When a nearest-neighbor C_Si–Hf_Si pair in beta-trisilicon tetranitride [P63/m] (q = +1, point group C1) is calculated with RPBE at r²SCAN's lattice, the average distance between the defect C atom and 3 neighboring N atoms is 1.374 angstrom.